Computed values

According to HSE06, Bi$_{2}$O$_{2}$S (space group P$\bar{3}$m1, no. 164) has a calculated E$_{gap}$ of 2.4 eV.
At the HLE17 level, MnCo$_{2}$Ga$_{3}$ (space group P4/mmm, no. 123) ((110)-plane biaxial strain: -3.6%, cell clamped out of plane) shows a D(E) averaged from about 0.2 eV below to about 0.2 eV above E$_{F}$ of 0.388 states/eV per atom, a spin polarization near the Fermi level of -25.97 % and a maximum site-projected spin moment of 3.296 μB.
At the vdW-DF2 level, Sr2NH (space group P-3m1) shows a calculated minimum direct energy gap of 1.732 eV.
At the r²SCAN+D3(BJ) level, TiMo3S2Se6 (space group P3m1) (-4.5% biaxial strain in the (0001) plane) shows a mean atomic volume of 19 Å^3/atom.
At the HSE06 level, SnCdSeTe (space group Pmc2$_{1}$, no. 26) shows a calculated E$_{gap}$ of 0.0 eV.
According to PET-OMat-S (machine-learned potential), MgRuPtAl (space group F$\bar{4}$3m, no. 216) has a lowest zone-center optical phonon frequency (negative if imaginary) of 159.7 cm^-1.
According to PET-OMat-S (machine-learned potential), V$_{2}$CPb (space group P6$_{3}$/mmc, no. 194) has a ΔH$_{f}$ of -0.2 eV per atom.
According to r²SCAN+rVV10, 2H-MoTe2 (space group P63/mmc) (+1% uniaxial strain along [11-20], other dimensions held) has an avg. NN distance r$_{NN}$ of 2.723 Å, a shortest Mo–neighbor distance in the first coordination shell of 2.723 Å and a maximum first-shell bond length around molybdenum of 2.730 Å.